Calculated properties

| formula | space group | system | method | remark | heat of formation [eV/atom] | observed |
|---|---|---|---|---|---|---|
| In4TeSeS2 | P3m1 | P3m1 order with 12% unlike pairs | PET-OMat-S+D3(BJ) (machine-learned potential) | - | -0.5 | - |
| Mo₃SnTe₈ | P-6m2 | - | r²SCAN+rVV10 | - | -0.2 | - |
| Cd2SeTe | P3m1 | - | PBE | - | -0.5 | - |
| InGaAlP₃ | P3m1 | - | r2SCAN | - | -0.5 | - |
| Ge2BiSb3Te8 | R3m | - | PBE | - | 0.0 | - |
| NbNiSi | F-43m | - | LDA | - | -0.4 | - |
| ScYAlN3 | I4mm | - | PBE | - | -1.4 | - |
| InGa₂AlP₄ | Pm | - | PBE | - | -0.4 | - |
| Ge2SbAlSe5 | P3m1 | - | rev-vdW-DF2 | - | -0.4 | - |
| ordered WS₁.₂₅Se₀.₇₅ | Cm | 40% unlike-species pairs, Cm ordering | PET-MAD-S 1.6+D3(BJ) (machine-learned potential) | - | -0.9 | - |
| rutile WO₂ | P4₂/mnm | - | PBE | - | -1.9 | WO2 (P21/c): formation enthalpy -589.9 kJ/mol (298 K) |
| TaSi₃C₄ | P3m1 | - | PET-OMAD-S (machine-learned potential) | - | -0.1 | - |
| MoReP₂ | P-3m1 | - | SCAN | - | -0.3 | - |
| ordered Ta₀.₇₅Nb₀.₂₅S₂ | Imm2 | - | r²SCAN+rVV10 | doubtful: it includes the strain energy of another functional's geometry | -1.2 | - |
| ordered In₁.₅Ga₀.₅O₃ | R3 | - | PBE | - | -1.6 | - |
| CrTiNbN₃ | P-3m1 | - | LAK | doubtful: it includes the strain energy of another functional's geometry | -1.1 | - |
| double perovskite Ba₂FeWO₆ | Fm-3m | - | PBEsol | - | -2.5 | - |
| Nb₃HfO₈ | Imm2 | - | r2SCAN | - | -3.0 | - |
| MnCrGaO₄ | Imma | - | PBE+U | - | -2.0 | - |
| AgCu2Co | P-6m2 | - | RPBE | doubtful: it includes the strain energy of another functional's geometry | 0.3 | - |
| Ta2Ni3Si | P63/mmc | - | PBE | - | -0.5 | - |
| chalcopyrite CuInSe₂ | - | - | r2SCAN | - | -0.6 | formation enthalpy -200 kJ/mol |
| CuZr | Pm-3m | - | LDA | doubtful: it includes the strain energy of another functional's geometry | -0.1 | - |
| In₃P₂As | Cm | 50% unlike-species pairs, Cm ordering | rSCAN | doubtful: it includes the strain energy of another functional's geometry | -0.4 | - |
| ordered Sn₀.₅Si₀.₅O₂ | P6₃mc | - | r2SCAN | - | -2.1 | - |
| ZrTaSi₄ | C2/m | - | LAK | doubtful: it includes the strain energy of another functional's geometry | -0.3 | - |
| Li₂CrO₃ | Cc | - | PBE | - | -2.0 | - |
| SrFe₂As₂O₈ | R-3 | - | PBE+U | - | -1.9 | - |
| Y2Mn12P7 | P-6 | - | PBE | - | -0.7 | - |
| Mg6CdS7 | R-3m | - | MACE-MPA-0 (machine-learned potential) | - | -1.3 | - |
| SrNi2Ge2O8 | P-3c1 | - | PBE+U | - | -1.8 | - |
| PdNiGe | Amm2 | - | MACE-MPA-0 (machine-learned potential) | - | -0.4 | - |